DFT results

| Formula | Space group | Theory | net magnetization [μB/atom] |
|---|---|---|---|
| half-Heusler AuLiSb | - | r2SCAN+rVV10 | 0.00 |
| Bi₃NaTe₂ | P3̄m1 | DFT-r2SCAN | 0.00 |
| W₂Te₃O₁₅ | C2/c | DFT-r2SCAN | 0.00 |
| CsB(OH)₄·2H₂O | P4̄2₁c | DFT-r2SCAN | 0.00 |